HSE06 predicts that the point defect v_Al^{0} in AlAu2InPd2Ti2 (No. 115) (32-atom cell, from the pure elements) (remark: doubtful: it includes the strain energy of another functional's geometry) has an energy of formation of 2.6 eV.
r2SCAN+D3(BJ) gives the point defect v_Ta^{0} in HfO6ScTa (No. 102) (36-atom cell, from the pure elements) (remark: doubtful: it includes the strain energy of another functional's geometry) an energy of formation of 19.2 eV.
r²SCAN predicts that the point defect v_Al^{0} (next to 9 Al, 2 La and 1 Rh) in Al11LaRh (No. 2) (26-atom cell, from the pure elements) has an energy of formation of 0.7 eV.
r2SCAN+rVV10 predicts that the point defect Mn_i^{0} in F6MgMnRb2 (No. 123) (30-atom cell, from the pure elements) (remark: not the ground state) has an energy of formation of 6.6 eV.
PBEsol predicts that a neutral H interstitial in Ru2NiB2 (P4/mbm) (40-atom cell, from the pure elements) has an energy of formation of 0.4 eV.
HSE06 gives the point defect v_Hg^{0} (site 2 of 2) in ordered Hg0.75Zn0.25Se (No. 121) (32-atom cell, from the pure elements) (remark: doubtful: it includes the strain energy of another functional's geometry) an energy of formation of 3.0 eV.
PBEsol gives the point defect In_Ag^{0} (next to 12 Ag) in Ag5Au3In4 (No. 156) (48-atom cell, from the pure elements) an energy of formation of -0.5 eV.
PBEsol predicts that the point defect La_In^{0} in InLaOY2 (No. 123) (30-atom cell, from the pure elements) has an energy of formation of 2.5 eV.
HSE06+D3(BJ) gives the point defect Cu_i^{0} in HgINO3 (No. 62) (48-atom cell, from the pure elements) (remark: doubtful: it includes the strain energy of another functional's geometry) an energy of formation of 1.4 eV.
LDA gives a neutral C-on-Al antisite in WAlC2 (P3m1) (36-atom cell, from the pure elements) (remark: doubtful: it includes the strain energy of another functional's geometry) an energy of formation of 3.9 eV.
r²SCAN predicts that a neutral Ir vacancy in La8Ir3RhAu3 (R-3m) (30-atom cell, from the pure elements) has an energy of formation of 1.9 eV.
r²SCAN gives the point defect v_H^{0} in double perovskite AlH6K2Li (40-atom cell, from the pure elements) an energy of formation of 1.5 eV.
PBEsol gives the point defect Ge_i^{0} in Cd4GeO8Si (No. 10) (28-atom cell, from the pure elements) an energy of formation of 5.0 eV.
r²SCAN gives the point defect Sn_Zr^{0} in AuSnZr6 (No. 200) (32-atom cell, from the pure elements) an energy of formation of 0.4 eV.
r²SCAN gives the point defect v_Ti^{0} (site 1 of 2) in NTeTi3 (No. 63) (30-atom cell, from the pure elements) an energy of formation of 2.2 eV.
r²SCAN gives the point defect v_Mg^{0} (site 3 of 3) in Ba2GaMg4Sn3 (No. 115) (30-atom cell, from the pure elements) (remark: doubtful: the cell's symmetry or starting geometry may have kept it from a lower structure) an energy of formation of 1.0 eV.
PBEsol gives the point defect v_Pd^{0} in PdScZn4 (No. 216) (24-atom cell, from the pure elements) (remark: doubtful) an energy of formation of 2.2 eV.
r²SCAN predicts that the point defect Si_P^{0} in BN4PSi (No. 146) (49-atom cell, from the pure elements) has an energy of formation of 0.6 eV.
HSE06 predicts that a neutral O vacancy (next to 2 Ti) in Ba3Ti2SnO9 (Cmm2) (30-atom cell, from the pure elements) (remark: doubtful: it includes the strain energy of another functional's geometry) has an energy of formation of 6.3 eV.
HSE06 predicts that a neutral H interstitial in NaSrTa2O6 (Cmmm) (30-atom cell, from the pure elements) (remark: doubtful: it includes the strain energy of another functional's geometry) has an energy of formation of 2.2 eV.
HSE06 gives the point defect Ge_Se^{0} (3-fold site) in Ge7SSe2Te4 (No. 8) (42-atom cell, from the pure elements) (remark: doubtful: it includes the strain energy of another functional's geometry) an energy of formation of 1.7 eV.
PBEsol predicts that the point defect v_Si^{0} (site 1 of 8) in CSi8Sn (No. 8) (30-atom cell, from the pure elements) (remark: doubtful: a reported test of magnetic order or of stability may not show what is said of it) has an energy of formation of 1.0 eV.
SevenNet-0 (machine-learned potential) gives a neutral Bi vacancy in Sr5Si2Bi (I4/mcm) (32-atom cell, from the pure elements) an energy of formation of 2.8 eV.
r²SCAN predicts that the point defect Ge_U^{0} in scheelite-type GeO4U (24-atom cell, from the pure elements) has an energy of formation of 7.5 eV.
SevenNet-0 (machine-learned potential) gives the point defect v_Ti^{0} (site 1 of 3) in Ru4Ti5Zn (No. 123) (40-atom cell, from the pure elements) an energy of formation of 3.0 eV.
r²SCAN gives the point defect Li_i^{0} in AcHLiSb (No. 156) (32-atom cell, from the pure elements) (remark: doubtful) an energy of formation of 1.8 eV.
PET-MAD-S 1.6 (machine-learned potential) predicts that the point defect Kr_i^{0} in AuC2Hf4S (No. 187) (32-atom cell, from the pure elements) has an energy of formation of 7.1 eV.
PBEsol predicts that the point defect Ru_Cu^{0} in Al3CuRu (No. 107) (25-atom cell, from the pure elements) has an energy of formation of -1.5 eV.
PBEsol gives the point defect v_In^{0} in CaInZn (No. 62) (24-atom cell, from the pure elements) an energy of formation of 1.7 eV.
PBEsol predicts that the point defect v_In^{0} (site 4 of 4) in BiIn9Sn2 (No. 123) (24-atom cell, from the pure elements) has an energy of formation of 0.4 eV.
GAM predicts that the point defect Ag_Au^{0} in AgAu4Mg2Zn (No. 123) (32-atom cell, from the pure elements) (remark: doubtful: it includes the strain energy of another functional's geometry) has an energy of formation of 0.3 eV.
PBEsol predicts that the point defect Zr_Nb^{0} (site 2 of 2) in C6CrNb4Zr (No. 10) (24-atom cell, from the pure elements) (remark: not the ground state) has an energy of formation of -0.4 eV.